DFT results

Ta at the Σ5(001) twist GB in fcc Cu, substitutional at Cu site, 1.56 solute atoms/nm²
functional: PBEsol + Landauer transport
remark: the same calculation in r2SCAN missed its lab check on pure metals' clean boundaries; may not be converged
added area-specific resistance vs. the undoped boundary: 0.36 fΩ m²
specific resistance: 0.520 fΩ m²
⟨R⟩, average electron reflection probability: 36.6 %
ballistic Landauer conductance per unit area: 0.7037 ×10¹⁵ S/m²

substitutional Ag on Cu sites at the θ-CuAl2 (112)[1-10] symmetric tilt boundary, solute concentration per unit boundary area: 1.21 nm⁻²
functional: LAK + Landauer transport
remark: the same calculation in r2SCAN missed its lab check on pure metals' clean boundaries; may include another fault beside the boundary; a lower structure may exist; may not be converged
added area-specific resistance vs. the undoped boundary: 0.007 fΩ m²
specific resistance: 0.619 fΩ m²
⟨R⟩, average electron reflection probability: 37.6 %
ballistic Landauer conductance per unit area: 0.6074 ×10¹⁵ S/m²